Simulation summary

[the relaxation of a second structure type (r2SCAN)] rhombohedral KScO2 (R-3m): calculated Kohn–Sham gap of the chalcopyrite polymorph = 4.38 eV